First-principles data

BN (#216), lattice N atom given an initial recoil energy, struck atom coordinated to 4 B, 184 atoms per cell, 0 K, momentum transfer along [0.17 -1 0.01], 48° off the direction to a bonded atom, N lying 3.6 Å downrange at a lateral offset of 0.6 Å | r²SCAN molecular dynamics (remark: not checked against measurements) | stored energy E_stored of the relaxed displacement damage from a primary knock-on atom of 29.7 eV 15.42 eV
Si2N2O, recoiling N atom, sinoite structure, axes c < b < a, bonded to 3 Si, 200-atom cell at 0 K, kicked about 3° off the line of one of its bonds, towards that neighbour, 3° from pointing at a bonded neighbour, 167° from the c axis, on a line that passes 0.1 Å from the Si atom 1.7 Å ahead | r²SCAN molecular dynamics (remark: not checked against measurements) | stored energy E_stored of the relaxed displacement damage from a primary knock-on atom of 74 eV 9.47 eV